First-principles data

[r²SCAN] Al2CuMg(001) slab (space group Cmcm, No. 63), half a layer of MgCu termination above Al: work function φ = 3.96 eV
[r²SCAN] Ag2Ba(0001) slab (space group P6/mmm, No. 191), Ba termination above 2 Ag: work function φ = 2.39 eV
[r²SCAN] Y4IrIn (space group F-43m), (111) surface, ending in 3 Y over IrIn3: work function φ = 2.93 eV
[r²SCAN] Co3FeYB(10-11) slab (space group P6/mmm, No. 191), half a layer of Y termination above Fe: work function φ = 3.61 eV
[r²SCAN] CuDyAs2(100) slab (space group P4/nmm, No. 129), CuDyAs2 termination above CuDyAs2: work function φ = 3.98 eV
[r²SCAN] epsilon-InNi(0001) slab, Ni3In termination above 2 In: work function φ = 4.58 eV
[r²SCAN] InCa(001) slab (space group I4/mmm, No. 139), half a layer of Ca termination above Ca: work function φ = 2.66 eV
[r²SCAN] Au2Pt3Ba(10-10) slab (space group P6/mmm, No. 191), half a layer of BaPt termination above Au: work function φ = 2.77 eV
[r²SCAN] Ba2Mg3In5 (space group P-4m2), (100) surface, ending in BaMg2In2 over BaMgIn3: work function φ = 3.50 eV
[r²SCAN] LaNi2In (space group Pmma), (101) surface, ending in La over Ni: work function φ = 2.65 eV
[r²SCAN] WZr2Si2(201) slab (space group P4/mbm, No. 127), Si termination above Zr: work function φ = 4.31 eV
[r²SCAN] ZnNi4Ca2P3(001) slab (space group P-4m2, No. 115), Ni termination above ZnP: work function φ = 4.22 eV